Calculated properties

## VW (Cmmm)
DFT-r2SCAN results
ħω_p: 7.17 eV
rms electron group velocity at EF: 5.47 ×10⁵ m/s
figure of merit ρ0λ: 5.95 ×10⁻¹⁶ Ω m²
minimum plasma frequency: 7.05 eV
Drude plasma energy (maximum over directions): 7.35 eV
figure of merit ρλ along the optimal transport axis: 5.60 ×10⁻¹⁶ Ω m²

## ZrTaSi2As2 (P4mm)
DFT-r2SCAN results
ħω_p: 3.72 eV
rms electron group velocity at EF: 5.98 ×10⁵ m/s
figure of merit ρ0λ: 23.3 ×10⁻¹⁶ Ω m²
minimum plasma frequency: 2.03 eV
Drude plasma energy (maximum over directions): 4.32 eV
figure of merit ρλ along the optimal transport axis: 17.5 ×10⁻¹⁶ Ω m²

## Mn5SiB2 (I4/mcm)
DFT-r2SCAN results
ħω_p: 2.60 eV
rms electron group velocity at EF: 2.20 ×10⁵ m/s
figure of merit ρ0λ: 17.9 ×10⁻¹⁶ Ω m²
minimum plasma frequency: 2.46 eV
Drude plasma energy (maximum over directions): 2.86 eV
figure of merit ρλ along the optimal transport axis: 15.2 ×10⁻¹⁶ Ω m²

## CuAgAl (I4mm)
DFT-r2SCAN results
ħω_p: 7.52 eV
rms electron group velocity at EF: 12.5 ×10⁵ m/s
figure of merit ρ0λ: 11.1 ×10⁻¹⁶ Ω m²
minimum plasma frequency: 5.91 eV
Drude plasma energy (maximum over directions): 8.21 eV
figure of merit ρλ along the optimal transport axis: 9.53 ×10⁻¹⁶ Ω m²

## Pt₃Ge (I4/mcm)
DFT-r2SCAN results
ħω_p: 1.79 eV
rms electron group velocity at EF: 3.47 ×10⁵ m/s
figure of merit ρ0λ: 58.2 ×10⁻¹⁶ Ω m²
minimum plasma frequency: 1.66 eV
Drude plasma energy (maximum over directions): 1.85 eV
figure of merit ρλ along the optimal transport axis: 57.0 ×10⁻¹⁶ Ω m²

## Hf₂MnPd₉ (P4/mmm)
DFT-r2SCAN results
ħω_p: 3.81 eV
rms electron group velocity at EF: 5.38 ×10⁵ m/s
figure of merit ρ0λ: 21.1 ×10⁻¹⁶ Ω m²
minimum plasma frequency: 2.77 eV
Drude plasma energy (maximum over directions): 4.23 eV
figure of merit ρλ along the optimal transport axis: 17.6 ×10⁻¹⁶ Ω m²

## Na₂MnVSe₄ (P2/m)
DFT-r2SCAN results
ħω_p: 1.27 eV
rms electron group velocity at EF: 2.01 ×10⁵ m/s
figure of merit ρ0λ: 67.2 ×10⁻¹⁶ Ω m²
minimum plasma frequency: 0.78 eV
Drude plasma energy (maximum over directions): 1.59 eV
figure of merit ρλ along the optimal transport axis: 45.1 ×10⁻¹⁶ Ω m²

## Mn₆Ga₅Al (Cmmm)
DFT-r2SCAN results
ħω_p: 3.50 eV
rms electron group velocity at EF: 4.45 ×10⁵ m/s
figure of merit ρ0λ: 19.5 ×10⁻¹⁶ Ω m²
minimum plasma frequency: 2.88 eV
Drude plasma energy (maximum over directions): 4.42 eV
figure of merit ρλ along the optimal transport axis: 12.5 ×10⁻¹⁶ Ω m²

## Mn₃Pd₁₂Al (P4/mmm)
DFT-r2SCAN results
ħω_p: 4.94 eV
rms electron group velocity at EF: 3.95 ×10⁵ m/s
figure of merit ρ0λ: 9.70 ×10⁻¹⁶ Ω m²
minimum plasma frequency: 4.66 eV
Drude plasma energy (maximum over directions): 5.07 eV
figure of merit ρλ along the optimal transport axis: 9.12 ×10⁻¹⁶ Ω m²

## HfPd₆Ga (P4/mmm)
DFT-r2SCAN results
ħω_p: 3.64 eV
rms electron group velocity at EF: 4.86 ×10⁵ m/s
figure of merit ρ0λ: 21.7 ×10⁻¹⁶ Ω m²
minimum plasma frequency: 3.40 eV
Drude plasma energy (maximum over directions): 3.75 eV
figure of merit ρλ along the optimal transport axis: 21.6 ×10⁻¹⁶ Ω m²

## Y2Zn2GeSi (Pmmn)
DFT-r2SCAN results
ħω_p: 4.14 eV
rms electron group velocity at EF: 5.45 ×10⁵ m/s
figure of merit ρ0λ: 16.4 ×10⁻¹⁶ Ω m²
minimum plasma frequency: 3.57 eV
Drude plasma energy (maximum over directions): 4.40 eV
figure of merit ρλ along the optimal transport axis: 14.3 ×10⁻¹⁶ Ω m²

## Y₃NbRu₄ (P4/mmm)
DFT-r2SCAN results
ħω_p: 5.00 eV
rms electron group velocity at EF: 7.09 ×10⁵ m/s
figure of merit ρ0λ: 14.3 ×10⁻¹⁶ Ω m²
minimum plasma frequency: 3.98 eV
Drude plasma energy (maximum over directions): 5.43 eV
figure of merit ρλ along the optimal transport axis: 12.1 ×10⁻¹⁶ Ω m²